DFT results

| Compound | Space group | Method | Result |
|---|---|---|---|
| cubic CaGdHg<sub>2</sub> | No. 225 | r²SCAN, with independent particles | film's extinction coefficient k at 193 nm 1.55; film's refractive index n at 193 nm 0.96; thickness for an optical density of 3 at 193 nm 73 nm |
| rhombohedral Sb<sub>2</sub>TeI | No. 166 | r²SCAN+rVV10, with independent particles | film's extinction coefficient k at 193 nm 1.31; film's refractive index n at 193 nm 0.91 |
| tetragonal Fe<sub>8</sub>Ni | No. 139 | r²SCAN, with independent particles | film's extinction coefficient k at 193 nm 1.63; film's refractive index n at 193 nm 0.88; thickness for an optical density of 3 at 193 nm 70 nm |
| tetragonal Ga<sub>2</sub>BiSb | No. 122 | r²SCAN+rVV10, with independent particles | film's extinction coefficient k at 193 nm 2.23; film's refractive index n at 193 nm 0.79 |
| Mg3Pd4Bi | Im-3m | r²SCAN+rVV10, with independent particles | film's extinction coefficient k at 193 nm 1.50; film's refractive index n at 193 nm 1.23; thickness for an optical density of 3 at 193 nm 74 nm |
| Tm4ZrN5 | I4/m | r²SCAN, with independent particles | film's extinction coefficient k at 193 nm 1.21; film's refractive index n at 193 nm 2.33; thickness for an optical density of 3 at 193 nm 86 nm |
| orthorhombic Sc<sub>3</sub>Ni<sub>4</sub>Si<sub>4</sub> | No. 71 | r²SCAN, with independent particles | film's extinction coefficient k at 193 nm 2.03; film's refractive index n at 193 nm 1.94; thickness for an optical density of 3 at 193 nm 52 nm |
| Heusler Rh2MnGe | Fm-3m | r²SCAN, with independent particles | film's extinction coefficient k at 193 nm 1.81; film's refractive index n at 193 nm 1.77; thickness for an optical density of 3 at 193 nm 59 nm |